Relaxed structures from a DFT study of these cases:
- an N dangling bond (backed by two Si) with added F near the interface of Si3N4 on the polar faces of GaN
- an N dangling bond (backed by two Si) near the interface of Si3N4 on the polar faces of GaN

They can include metastable forms and reference structures, such as a clean host or a free molecule. Learned potentials proposed many of the starting structures, and made any amorphous part.

A periodic cell (FGa75H20N146Si50, charge -1, net moment 1 μB), relaxed in r2SCAN:
292
Lattice="11.4786 0 0 -0.4415 11.4701 0 -0.2932 -0.2245 23.9293" pbc="T T T"
H 7.206 10.336 0.03
N 10.157 1.256 0.444
N 0.013 6.658 0.566
N 9.171 4.425 0.694
N 6.112 5 0.749
N 1.682 0.454 0.847
N 6.989 1.987 0.803
N 2.161 8.879 0.829
N 10.531 9.656 0.781
N 4.303 11.131 0.802
N 3.834 2.745 0.852
N 0.745 3.594 0.858
N 3.043 5.798 0.871
N 8.29 7.375 0.928
N 5.254 8.102 0.889
N 7.41 10.427 1.016
Ga 8.736 2.517 1.248
Ga 9.225 10.995 1.307
Ga 0.394 1.699 1.358
Ga 5.688 3.194 1.406
Ga 10.933 4.901 1.431
Ga 4.742 6.282 1.405
Ga 1.772 7.053 1.365
Ga 10.119 7.863 1.353
Ga 0.834 10.202 1.381
Ga 6.527 0.299 1.461
Ga 3.366 0.929 1.46
Ga 2.57 4.109 1.472
Ga 7.826 5.578 1.45
Ga 3.91 9.367 1.484
Ga 6.989 8.637 1.553
N 0.35 1.75 3.337
N 8.792 2.512 3.269
N 10.958 4.843 3.348
N 10.097 7.858 3.312
N 9.215 10.948 3.292
N 6.531 0.209 3.409
N 3.468 0.96 3.408
N 5.65 3.27 3.368
N 2.563 4.012 3.411
N 7.866 5.558 3.373
N 4.81 6.326 3.378
N 1.685 7.1 3.351
N 3.905 9.376 3.406
N 0.809 10.133 3.356
N 6.996 8.623 3.458
Ga 1.676 0.459 3.986
Ga 10.086 1.244 3.991
Ga 7.01 2.007 3.962
Ga 3.897 2.744 4.028
Ga 0.795 3.517 3.997
Ga 9.201 4.275 3.98
Ga 6.096 5.038 4.016
Ga 3.019 5.816 3.978
Ga -0.06 6.612 4.016
Ga 8.342 7.342 4.011
Ga 5.224 8.092 4.05
Ga 2.117 8.872 4.015
Ga 10.524 9.657 3.971
Ga 7.454 10.436 4.004
Ga 4.34 11.168 4.054
N 7.006 1.985 5.931
N 0.806 3.505 5.95
N 9.209 4.269 5.929
N 3.02 5.8 5.939
N 8.339 7.338 5.949
N 10.524 9.645 5.928
N 1.685 0.454 5.956
N 10.091 1.219 5.954
N 3.901 2.74 5.975
N 6.114 5.027 5.955
N -0.071 6.578 5.959
N 5.226 8.092 5.982
N 2.128 8.872 5.961
N 7.454 10.412 5.954
N 4.343 11.158 5.994
Ga 6.56 0.205 6.599
Ga 3.444 0.961 6.62
Ga 0.378 1.726 6.624
Ga 8.762 2.487 6.589
Ga 5.672 3.239 6.594
Ga 2.574 4.017 6.597
Ga 10.975 4.78 6.586
Ga 7.882 5.547 6.562
Ga 4.783 6.293 6.589
Ga 1.71 7.08 6.584
Ga 10.098 7.875 6.596
Ga 7.005 8.622 6.571
Ga 3.894 9.368 6.603
Ga 0.805 10.146 6.613
Ga 9.214 10.906 6.613
N 8.761 2.478 8.539
N 5.669 3.22 8.541
N 10.989 4.765 8.532
N 7.882 5.547 8.496
N 4.793 6.268 8.528
N 1.716 7.066 8.519
N 10.106 7.89 8.539
N 7.006 8.615 8.509
N 3.898 9.344 8.535
N 6.553 0.181 8.557
N 3.448 0.95 8.57
N 0.39 1.71 8.592
N 2.577 3.997 8.55
N 0.815 10.13 8.574
N 9.217 10.892 8.57
Ga 9.204 4.281 9.135
Ga -0.062 6.577 9.117
Ga 8.335 7.335 9.122
Ga 5.242 8.064 9.118
Ga 10.09 1.208 9.2
Ga 6.996 1.964 9.195
Ga 3.899 2.732 9.221
Ga 0.835 3.494 9.243
Ga 6.132 5 9.159
Ga 3.019 5.78 9.183
Ga 2.136 8.841 9.2
Ga 7.446 10.382 9.196
Ga 4.324 11.127 9.175
Ga 1.709 0.417 9.279
Ga 10.55 9.659 9.288
N -0.08 6.592 11.024
N 8.346 7.341 11.032
N 5.267 8.016 11.035
N 10.074 1.209 11.137
N 9.197 4.306 11.056
N 6.149 4.956 11.104
N 3.017 5.77 11.118
N 2.158 8.795 11.137
N 4.291 11.075 11.104
N 1.719 0.383 11.244
N 7.001 1.941 11.159
N 3.902 2.728 11.171
N 0.833 3.495 11.239
N 7.434 10.373 11.164
N 10.565 9.706 11.313
Ga 6.479 0.139 11.73
Ga 8.786 2.529 11.71
Ga 10.96 4.834 11.659
Ga 7.874 5.592 11.736
Ga 4.806 6.236 11.692
Ga 10.092 7.862 11.73
Ga 7.003 8.556 11.703
Ga 3.95 9.252 11.71
Ga 5.67 3.193 11.783
Ga 1.659 7.009 11.751
Ga 3.482 0.928 11.871
Ga 0.368 1.668 11.85
Ga 2.612 4.03 11.922
Ga 9.142 10.963 11.877
Ga 0.957 10.051 12.021
H 3.651 1.06 13.433
H 0.254 1.45 13.387
N 6.138 0.043 13.571
N 9.002 2.891 13.557
N 10.789 5.15 13.589
N 5.039 6.089 13.575
N 1.366 7.03 13.637
N 9.989 7.772 13.62
N 7.002 8.247 13.582
N 4.108 8.666 13.624
N 8.089 5.719 13.659
N 2.961 4.258 13.792
N 9.07 -0.055 13.947
N 5.602 3.128 13.889
N 1.618 9.681 13.911
H -0.012 4.487 14
H 6.57 3.413 14.09
Si 9.169 4.515 14.1
H 4.227 9.593 14.057
Si 8.399 7.381 14.161
Si 5.499 7.601 14.201
Si -0.22 6.793 14.25
H 0.456 2.582 14.439
Si 4.558 4.661 14.354
Si 2.453 8.152 14.372
H 9.361 10.898 14.491
Si 5.695 1.365 14.636
Si 6.996 11.164 14.628
Si 8.922 1.666 14.739
N 0.565 3.328 15.128
N 7.337 1.363 15.318
Si 2.157 3.899 15.257
Si 0.987 10.402 15.261
N 1.638 0.616 15.519
N 10.752 10.544 15.669
N 3.376 2.778 15.849
N 9.233 4.229 15.762
N 2.99 7.592 15.847
N 4.701 0.517 15.937
N 10.195 1.741 15.933
N 5.712 7.666 15.907
N 8.467 7.847 15.862
N 6.613 10.177 15.937
N -0.408 6.763 16.007
N 4.7 4.873 16.07
Si 10.666 3.384 16.2
Si 0.017 0.695 16.295
Si 3.037 1.2 16.295
H 9.056 5.004 16.387
N 1.883 5.185 16.393
Si 7.036 8.579 16.455
Si 4.289 7.934 16.809
N 1.312 9.616 16.822
Si 9.793 7.559 16.902
Si 5.291 10.872 16.904
Si 4.499 3.432 17.036
H 6.387 2.13 17.099
Si 3.403 5.553 17.085
Si 0.482 5.748 17.159
Si -0.29 10.056 17.277
N 4.223 9.555 17.415
N 11.075 4.203 17.627
N 2.291 1.823 17.706
N 5.654 2.41 17.753
H 6.806 6.033 17.853
N -0.048 0.191 18.006
N 10.265 8.88 17.966
Si 2.573 9.637 17.957
N 9.391 6.408 18.098
N 4.032 6.771 18.101
N 6.815 0.127 18.189
N 3.499 4.183 18.222
N 7.081 8.785 18.168
F 2.599 11.194 18.317
H 8.835 2.101 18.544
N 0.606 6.764 18.604
Si 7.921 5.976 18.812
Si 2.635 2.905 18.929
Si 7.363 10.377 18.894
N 9.708 2.183 19.063
Si 10.075 3.885 19.059
Si 5.874 1.295 19.173
Si 10.426 0.659 19.381
N 8.356 4.406 19.357
Si 10.561 6.523 19.378
N 2.099 8.928 19.494
N 8.979 10.69 19.502
Si 6.492 8.139 19.723
Si 10.098 9.307 19.659
Si 4.253 6.294 19.786
N 5.001 -0.066 20.037
N 3.842 2.288 20.003
Si 1.596 7.313 19.963
N 1.336 3.112 20.052
N 10.917 4.993 20.095
N 5.431 4.916 20.175
N 2.555 5.917 20.321
N 7.49 6.868 20.255
N 9.89 7.777 20.329
N 4.887 7.947 20.291
N 6.646 9.763 20.34
N 6.39 2.477 20.398
Si 7.106 4.036 20.45
N 2.129 0.36 20.617
Si 4.878 3.378 20.729
Si 1.12 4.724 20.658
N -0.075 9.914 20.686
Si 1.676 10.113 20.739
Si 3.77 0.773 20.804
Si 4.784 9.744 20.857
N 10.99 0.983 21.13
Si 1.13 1.653 21.084
H -0.454 10.74 21.166
Si 8.682 7.385 21.476
H 0.123 8.255 21.545
N 0.678 7.399 21.595
N 3.132 9.902 21.783
Si 7.268 10.11 21.93
N 8.37 0.303 22.152
N 7.35 4.314 22.187
N 8.207 8.758 22.34
N 4.474 3.669 22.387
N 0.756 4.874 22.363
N 9.527 6.047 22.385
N 5.545 10.169 22.448
H 7.565 0.844 22.49
N 4.096 0.994 22.483
Si 9.805 1.286 22.483
N 10.113 3.062 22.532
N 1.662 2.338 22.582
H 5.48 6.149 22.559
Si -0.188 6.273 22.672
Si 8.955 4.417 22.845
Si 5.762 4.746 22.919
Si 4.063 10.877 22.983
Si 3.413 2.439 23.061
Si 0.368 3.389 23.066
H 1.932 8.652 23.736
H 10.162 9.408 23.689
H 7.95 7.31 23.846
H 5 7.935 23.798

A periodic cell (FGa75H20N146Si50), relaxed in r2SCAN:
292
Lattice="11.4786 0 0 -0.4415 11.4701 0 -0.2932 -0.2245 23.9293" pbc="T T T"
H 7.214 10.326 0.035
N 10.16 1.262 0.454
N 0.009 6.663 0.56
N 9.165 4.43 0.691
N 6.111 5.011 0.747
N 6.986 1.993 0.809
N 2.161 8.88 0.832
N 10.531 9.659 0.787
N 4.301 11.137 0.807
N 1.682 0.457 0.85
N 3.826 2.744 0.862
N 0.743 3.596 0.861
N 3.041 5.797 0.871
N 8.29 7.379 0.937
N 5.253 8.106 0.889
N 7.408 10.43 1.021
Ga 8.734 2.521 1.251
Ga 9.224 10.997 1.311
Ga 0.395 1.7 1.367
Ga 5.685 3.201 1.406
Ga 10.928 4.904 1.429
Ga 4.738 6.287 1.407
Ga 1.77 7.054 1.363
Ga 10.117 7.867 1.357
Ga 0.834 10.204 1.383
Ga 6.526 0.302 1.46
Ga 3.365 0.928 1.471
Ga 2.566 4.111 1.48
Ga 7.825 5.583 1.455
Ga 3.911 9.369 1.486
Ga 6.987 8.639 1.557
N 0.352 1.748 3.345
N 8.794 2.511 3.274
N 10.958 4.841 3.349
N 10.1 7.855 3.318
N 9.217 10.945 3.297
N 6.532 0.207 3.413
N 3.469 0.957 3.418
N 5.65 3.27 3.371
N 2.563 4.01 3.419
N 7.866 5.555 3.378
N 4.809 6.324 3.382
N 1.686 7.097 3.353
N 3.906 9.373 3.41
N 0.811 10.13 3.361
N 6.996 8.62 3.464
Ga 1.677 0.455 3.99
Ga 10.088 1.241 3.992
Ga 7.01 2.006 3.961
Ga 3.899 2.742 4.031
Ga 0.796 3.515 4
Ga 9.202 4.272 3.982
Ga 6.096 5.036 4.019
Ga 3.02 5.814 3.981
Ga -0.057 6.609 4.018
Ga 8.344 7.339 4.012
Ga 2.119 8.867 4.016
Ga 10.527 9.654 3.972
Ga 7.455 10.434 4.004
Ga 5.225 8.089 4.053
Ga 4.343 11.164 4.056
N 7.01 1.979 5.936
N 9.215 4.263 5.935
N 3.023 5.791 5.947
N 10.53 9.636 5.934
N 1.69 0.446 5.963
N 10.095 1.212 5.959
N 3.905 2.733 5.984
N 0.81 3.498 5.957
N 6.117 5.021 5.963
N -0.065 6.569 5.966
N 8.344 7.331 5.954
N 5.229 8.082 5.99
N 2.133 8.861 5.968
N 7.458 10.404 5.958
N 4.347 11.15 6.001
Ga 6.565 0.197 6.595
Ga 3.449 0.953 6.619
Ga 0.382 1.718 6.623
Ga 8.767 2.48 6.587
Ga 5.676 3.232 6.594
Ga 2.577 4.008 6.599
Ga 10.979 4.772 6.588
Ga 7.886 5.54 6.561
Ga 4.785 6.284 6.593
Ga 1.715 7.069 6.588
Ga 10.104 7.865 6.594
Ga 7.009 8.613 6.568
Ga 3.898 9.359 6.603
Ga 0.811 10.137 6.611
Ga 9.219 10.898 6.608
N 8.771 2.468 8.543
N 10.997 4.752 8.542
N 7.889 5.535 8.5
N 4.794 6.253 8.542
N 1.726 7.048 8.533
N 10.116 7.875 8.544
N 7.012 8.601 8.512
N 3.904 9.33 8.542
N 6.561 0.169 8.561
N 3.455 0.938 8.577
N 0.399 1.697 8.598
N 5.675 3.208 8.551
N 2.582 3.981 8.562
N 0.826 10.116 8.581
N 9.225 10.88 8.572
Ga 9.211 4.27 9.133
Ga -0.054 6.562 9.12
Ga 8.344 7.322 9.116
Ga 5.249 8.049 9.113
Ga 10.099 1.195 9.195
Ga 7.008 1.951 9.185
Ga 3.905 2.717 9.219
Ga 0.839 3.479 9.246
Ga 6.141 4.99 9.154
Ga 3.023 5.756 9.197
Ga 2.144 8.824 9.196
Ga 7.454 10.368 9.186
Ga 4.332 11.115 9.168
Ga 1.717 0.405 9.275
Ga 10.558 9.645 9.275
N -0.068 6.575 11.035
N 8.358 7.327 11.031
N 5.274 7.995 11.039
N 10.086 1.194 11.138
N 9.206 4.295 11.06
N 6.16 4.946 11.112
N 2.168 8.769 11.147
N 4.302 11.057 11.106
N 7.017 1.926 11.161
N 3.913 2.707 11.184
N 3.019 5.727 11.155
N 7.446 10.356 11.162
N 1.734 0.368 11.251
N 0.836 3.473 11.257
N 10.578 9.689 11.31
Ga 6.493 0.122 11.714
Ga 8.803 2.516 11.706
Ga 5.688 3.178 11.746
Ga 10.965 4.817 11.664
Ga 7.89 5.581 11.734
Ga 4.813 6.218 11.687
Ga 10.102 7.848 11.723
Ga 7.015 8.54 11.691
Ga 3.962 9.236 11.692
Ga 1.667 6.983 11.753
Ga 3.497 0.905 11.877
Ga 0.374 1.645 11.857
Ga 2.61 3.978 11.942
Ga 9.157 10.946 11.859
Ga 0.963 10.037 11.993
H 3.671 1.044 13.442
H 0.271 1.42 13.401
N 6.155 0.035 13.562
N 9.036 2.881 13.555
N 10.797 5.146 13.604
N 5.002 6.063 13.588
N 10.009 7.766 13.615
N 7.01 8.224 13.574
N 4.129 8.648 13.634
N 8.097 5.713 13.665
N 1.398 6.995 13.667
N 9.099 -0.068 13.936
N 5.614 3.113 13.917
N 2.973 4.072 13.877
N 1.652 9.662 13.921
H -0.012 4.477 14.009
H 4.264 9.586 14.037
H 6.578 3.416 14.113
Si 9.174 4.505 14.105
Si 8.419 7.377 14.16
Si 5.523 7.578 14.2
Si 4.56 4.601 14.324
Si -0.216 6.785 14.265
Si 2.482 8.148 14.329
H 0.421 2.564 14.446
H 9.387 10.882 14.477
Si 5.756 1.369 14.613
Si 7.027 11.159 14.602
Si 8.956 1.649 14.728
N 0.52 3.298 15.151
N 7.37 1.359 15.298
Si 2.079 3.888 15.318
Si 1.019 10.387 15.266
N 1.713 0.598 15.558
N 10.799 10.551 15.673
N 9.201 4.211 15.769
N 3.116 7.52 15.811
N 4.757 0.586 15.937
N 5.756 7.688 15.911
N 8.492 7.874 15.852
N 6.636 10.195 15.919
N 10.198 1.713 15.952
N 4.593 4.88 16.021
N -0.42 6.774 16.018
Si 10.624 3.369 16.226
Si 0.048 0.697 16.307
N 3.118 2.827 16.33
Si 3.118 1.066 16.375
H 9.014 4.987 16.393
N 1.815 5.207 16.383
Si 7.081 8.612 16.462
Si 3.293 5.977 16.601
N 1.348 9.567 16.812
Si 9.791 7.578 16.919
Si 4.403 8.011 16.876
Si 5.363 10.92 16.901
H 6.342 2.266 17.112
Si 4.474 3.624 17.197
Si 0.422 5.756 17.195
Si -0.253 10.056 17.29
N 4.218 9.627 17.363
N 2.401 2.132 17.518
N 11.048 4.212 17.631
N 5.611 2.498 17.786
H 6.785 6.054 17.849
N 0.031 0.214 18.012
N 3.991 6.749 18
N 10.276 8.902 17.971
Si 2.583 9.684 17.966
F 3.053 -0.131 18.059
N 9.366 6.432 18.11
N 6.839 0.176 18.172
N 7.081 8.833 18.159
N 3.497 4.301 18.422
H 8.805 2.08 18.595
N 0.579 6.793 18.609
Si 7.882 6.016 18.833
Si 7.398 10.412 18.894
N 9.712 2.193 19.045
Si 2.634 2.955 19.004
Si 10.027 3.903 19.057
Si 5.877 1.294 19.178
N 8.316 4.418 19.333
Si 10.456 0.683 19.383
Si 4.015 5.67 19.401
Si 10.536 6.552 19.399
N 2.069 8.988 19.472
N 9.02 10.73 19.463
Si 10.094 9.329 19.673
Si 6.409 8.209 19.75
N 4.965 -0.052 19.973
N 3.815 2.269 20.034
N 1.28 3.092 20.035
Si 1.619 7.317 19.962
N 5.429 4.788 20.132
N 10.868 5.004 20.089
N 4.809 8.174 20.21
N 2.463 5.835 20.274
N 7.427 6.91 20.257
N 9.852 7.803 20.338
N 6.722 9.847 20.339
N 6.426 2.406 20.429
Si 7.09 4.011 20.437
N 2.103 0.369 20.54
Si 1.046 4.714 20.647
N -0.091 9.915 20.724
Si 3.743 0.733 20.813
Si 4.913 3.272 20.795
Si 4.786 9.783 20.828
Si 1.654 10.129 20.759
N 10.987 0.988 21.136
Si 1.118 1.647 21.09
H -0.476 10.736 21.206
Si 8.634 7.413 21.482
H 0.13 8.257 21.525
N 0.677 7.395 21.568
N 3.1 9.975 21.783
Si 7.264 10.146 21.938
N 8.376 0.329 22.165
N 7.34 4.31 22.171
N 4.489 3.65 22.412
N 0.724 4.872 22.354
N 9.505 6.062 22.378
N 8.182 8.778 22.368
N 5.537 10.229 22.428
H 7.566 0.877 22.481
N 4.081 1.005 22.477
Si 9.8 1.297 22.498
N 10.104 3.067 22.532
H 5.46 6.144 22.513
N 1.657 2.344 22.576
Si -0.205 6.281 22.668
Si 8.943 4.426 22.84
Si 5.759 4.759 22.919
Si 4.057 10.891 22.988
Si 3.402 2.44 23.074
Si 0.355 3.391 23.07
H 1.933 8.658 23.74
H 10.159 9.41 23.695
H 4.998 7.934 23.797
H 7.95 7.319 23.856

A periodic cell (FGa75H20N146Si50, charge -2), relaxed in r2SCAN:
292
Lattice="11.4786 0 0 -0.4415 11.4701 0 -0.2932 -0.2245 23.9293" pbc="T T T"
H 7.189 10.346 0.032
N 10.154 1.253 0.447
N 0.008 6.654 0.564
N 9.167 4.421 0.693
N 6.104 4.996 0.736
N 6.988 1.985 0.808
N 3.831 2.744 0.848
N 2.158 8.877 0.828
N 10.527 9.654 0.779
N 4.303 11.127 0.805
N 1.678 0.452 0.857
N 0.74 3.591 0.858
N 3.038 5.797 0.874
N 8.286 7.373 0.923
N 5.25 8.1 0.886
N 7.406 10.427 1.016
Ga 8.736 2.514 1.243
Ga 10.115 7.859 1.346
Ga 9.222 10.995 1.303
Ga 0.39 1.699 1.356
Ga 5.683 3.194 1.397
Ga 10.929 4.899 1.425
Ga 7.818 5.575 1.438
Ga 4.74 6.279 1.395
Ga 1.765 7.052 1.36
Ga 0.831 10.199 1.378
Ga 6.522 0.298 1.461
Ga 3.367 0.928 1.453
Ga 2.566 4.104 1.464
Ga 6.986 8.636 1.547
Ga 3.907 9.365 1.482
N 0.346 1.752 3.337
N 8.79 2.513 3.268
N 10.954 4.845 3.345
N 1.681 7.102 3.348
N 10.093 7.859 3.308
N 9.212 10.949 3.29
N 6.528 0.21 3.41
N 3.466 0.961 3.406
N 5.647 3.272 3.363
N 2.56 4.013 3.407
N 7.862 5.559 3.364
N 4.808 6.328 3.372
N 3.902 9.376 3.405
N 0.805 10.132 3.356
N 6.993 8.625 3.454
Ga 1.673 0.461 3.981
Ga 10.083 1.245 3.99
Ga 7.007 2.01 3.958
Ga 3.894 2.746 4.024
Ga 0.792 3.519 3.994
Ga 9.197 4.277 3.975
Ga 6.093 5.04 4.011
Ga 3.016 5.817 3.97
Ga -0.063 6.614 4.012
Ga 8.339 7.342 4.005
Ga 5.221 8.093 4.046
Ga 2.114 8.873 4.013
Ga 10.52 9.658 3.969
Ga 7.451 10.438 4.002
Ga 4.337 11.169 4.052
N 7.004 1.989 5.927
N 0.804 3.509 5.946
N 9.207 4.274 5.925
N 6.112 5.031 5.949
N 3.018 5.804 5.933
N 8.336 7.343 5.945
N 10.521 9.649 5.926
N 1.683 0.458 5.952
N 10.087 1.222 5.953
N 3.899 2.744 5.971
N -0.074 6.583 5.955
N 5.225 8.097 5.978
N 2.126 8.877 5.958
N 7.452 10.416 5.951
N 4.341 11.163 5.991
Ga 6.558 0.209 6.599
Ga 3.442 0.966 6.619
Ga 0.375 1.73 6.623
Ga 8.759 2.492 6.589
Ga 5.67 3.243 6.592
Ga 2.572 4.022 6.594
Ga 10.972 4.784 6.584
Ga 7.879 5.552 6.561
Ga 4.782 6.298 6.586
Ga 1.708 7.084 6.581
Ga 10.095 7.88 6.595
Ga 7.003 8.627 6.571
Ga 3.892 9.373 6.602
Ga 0.801 10.151 6.612
Ga 9.211 10.91 6.615
N 8.759 2.486 8.536
N 5.668 3.227 8.536
N 2.577 4.005 8.544
N 10.987 4.772 8.528
N 7.881 5.554 8.492
N 4.793 6.275 8.521
N 1.714 7.074 8.513
N 10.103 7.898 8.536
N 7.005 8.624 8.508
N 3.897 9.352 8.532
N 6.553 0.188 8.553
N 3.446 0.957 8.566
N 0.387 1.718 8.588
N 0.81 10.137 8.57
N 9.213 10.899 8.57
Ga 9.203 4.288 9.137
Ga -0.064 6.585 9.116
Ga 8.333 7.342 9.125
Ga 5.241 8.07 9.119
Ga 10.087 1.215 9.204
Ga 6.994 1.97 9.199
Ga 3.899 2.739 9.223
Ga 0.835 3.502 9.243
Ga 6.13 5.006 9.16
Ga 3.019 5.788 9.181
Ga 2.134 8.85 9.2
Ga 7.443 10.391 9.206
Ga 4.324 11.136 9.178
Ga 1.706 0.425 9.278
Ga 10.547 9.668 9.295
N -0.082 6.603 11.019
N 8.345 7.35 11.031
N 5.267 8.024 11.031
N 10.07 1.217 11.137
N 9.198 4.314 11.055
N 6.148 4.965 11.1
N 3.017 5.784 11.11
N 2.156 8.809 11.131
N 4.291 11.087 11.102
N 1.715 0.395 11.234
N 7 1.949 11.156
N 3.902 2.739 11.165
N 0.835 3.507 11.231
N 7.429 10.385 11.171
N 10.559 9.716 11.314
Ga 8.784 2.537 11.717
Ga 10.963 4.843 11.66
Ga 7.873 5.599 11.74
Ga 4.806 6.244 11.699
Ga 1.66 7.022 11.748
Ga 10.092 7.872 11.736
Ga 7.001 8.564 11.709
Ga 3.951 9.264 11.709
Ga 6.473 0.153 11.752
Ga 5.67 3.201 11.794
Ga 3.476 0.94 11.875
Ga 0.367 1.68 11.851
Ga 2.616 4.045 11.927
Ga 9.136 10.976 11.899
Ga 0.955 10.067 12.027
H 3.626 1.064 13.43
H 0.25 1.465 13.383
N 6.125 0.067 13.589
N 9.003 2.899 13.56
N 10.801 5.157 13.584
N 5.049 6.095 13.575
N 1.361 7.063 13.625
N 9.987 7.776 13.623
N 7.001 8.248 13.582
N 4.111 8.684 13.61
N 8.096 5.722 13.656
N 2.97 4.299 13.777
N 5.621 3.144 13.864
N 1.611 9.716 13.898
N 9.064 -0.041 13.958
H 0.004 4.496 14.003
H 6.594 3.413 14.058
Si 9.181 4.522 14.1
H 4.235 9.606 14.052
Si -0.214 6.802 14.25
Si 8.397 7.384 14.165
Si 5.494 7.609 14.201
H 0.491 2.593 14.449
Si 4.575 4.659 14.36
Si 2.443 8.196 14.36
H 9.36 10.918 14.509
Si 6.985 11.189 14.647
Si 5.653 1.378 14.679
Si 8.923 1.682 14.757
N 0.598 3.355 15.12
N 7.334 1.381 15.332
Si 2.211 3.888 15.256
Si 0.991 10.447 15.258
N 1.621 0.659 15.479
N 10.753 10.562 15.659
N 3.479 2.756 15.752
N 9.261 4.241 15.759
N 2.957 7.673 15.836
N 10.214 1.761 15.932
N 5.699 7.666 15.905
N 8.462 7.837 15.865
N 6.612 10.178 15.942
N 4.686 0.503 15.966
N -0.395 6.757 16.006
N 4.732 4.869 16.081
Si 10.698 3.395 16.194
Si 0.042 0.719 16.32
Si 2.958 1.277 16.364
H 9.081 5.011 16.39
N 1.929 5.188 16.4
Si 7.027 8.577 16.456
Si 4.264 7.925 16.8
N 1.316 9.673 16.832
Si 9.796 7.547 16.901
Si 5.271 10.864 16.912
Si 4.527 3.388 17.008
H 6.423 2.095 17.106
Si 3.444 5.473 17.142
Si 0.515 5.746 17.155
Si -0.308 10.058 17.261
N 4.234 9.532 17.44
N 11.092 4.207 17.628
N 2.156 1.748 17.743
N 5.695 2.4 17.754
H 6.807 6.02 17.857
N -0.121 0.158 18.001
N 10.27 8.865 17.959
Si 2.579 9.634 17.967
N 9.393 6.394 18.094
N 4.021 6.756 18.097
N 6.81 0.109 18.205
N 3.538 4.12 18.225
N 7.083 8.77 18.171
F 2.656 11.146 18.427
H 8.844 2.104 18.532
N 0.613 6.755 18.603
Si 7.926 5.963 18.813
Si 2.6 2.821 18.862
Si 7.358 10.362 18.902
N 9.706 2.177 19.072
Si 10.088 3.876 19.058
Si 5.864 1.286 19.18
Si 10.411 0.643 19.38
N 8.362 4.399 19.365
Si 10.568 6.508 19.371
N 2.1 8.902 19.503
N 8.97 10.668 19.527
Si 6.491 8.122 19.72
Si 10.103 9.295 19.653
Si 4.253 6.287 19.785
N 3.85 2.249 19.97
Si 1.599 7.297 19.963
N 5.025 -0.084 20.078
N 1.358 3.1 20.068
N 10.928 4.983 20.098
N 5.431 4.911 20.182
N 2.559 5.901 20.322
N 7.493 6.856 20.256
N 9.896 7.762 20.324
N 4.889 7.929 20.296
N 6.647 9.739 20.35
N 6.385 2.471 20.405
Si 7.1 4.025 20.447
N 2.13 0.334 20.67
Si 4.86 3.364 20.701
Si 1.138 4.704 20.655
N -0.073 9.897 20.689
Si 1.681 10.093 20.744
Si 3.773 0.758 20.805
Si 4.79 9.728 20.867
N 10.986 0.973 21.132
Si 1.133 1.644 21.077
H -0.449 10.727 21.162
Si 8.688 7.373 21.47
H 0.129 8.246 21.546
N 0.68 7.387 21.601
N 3.141 9.872 21.798
Si 7.275 10.09 21.933
N 8.372 0.286 22.159
N 7.345 4.308 22.188
N 8.216 8.74 22.348
N 4.459 3.659 22.37
N 0.759 4.864 22.365
N 9.528 6.035 22.384
H 7.565 0.825 22.495
N 4.1 0.983 22.491
Si 9.807 1.277 22.471
N 10.108 3.053 22.535
N 5.555 10.147 22.467
N 1.655 2.323 22.592
H 5.467 6.144 22.554
Si -0.187 6.261 22.663
Si 8.95 4.409 22.839
Si 5.749 4.736 22.898
Si 4.067 10.864 22.981
Si 3.408 2.428 23.053
Si 0.367 3.38 23.061
H 1.932 8.654 23.734
H 10.157 9.405 23.687
H 7.948 7.319 23.841
H 4.997 7.941 23.796
